| Crystal | System | Theory | Remark | Si 2p3/2 BE (vs. E_vac of the adsorbate-free surface, one-point calibration to experiment) [eV] | ΔBE(Si 2p3/2) vs. the substrate peak [eV] | Si 2p3/2 initial-state shift vs. the substrate line [eV] | ΔBE_final(Si 2p3/2) vs. substrate peak [eV] |
|---|---|---|---|---|---|---|---|
| bare Si(111), with adatoms and rest atoms (2×2) | Si atom (in ClH2Si; bonded to 2 H and Cl, and to Si of the surface) of reacted SiH2Cl2 (split into ClH2Si (on Si) and Cl (on Si)), coverage 0.65 per nm² | r²SCAN ΔSCF on r²SCAN+rVV10 geometries | its lab check passed, but had no case like this; the real surface's full reconstruction is left out; other products may be lower | 105.79 | 1.71 | 0.63 | 1.08 |
| Si0.5Ge0.5(100) with Si–OH and Ge–H on every dimer, alternating sides along the dimer row | surface Si atom (bonded to 3 Ge, and to O of the adsorbate; 2.7 Å below the adsorbate-free surface's top heavy atom) beside reacted N2O (split into N2 (with no bond to the surface) and O (on Si)), adsorbed at a surface density of 0.82 × 10¹⁴ per cm² | r²SCAN ΔSCF on r²SCAN+rVV10 geometries | one random arrangement of the alloy; other products may be lower | 104.51 | 0.88 | 0.58 | 0.30 |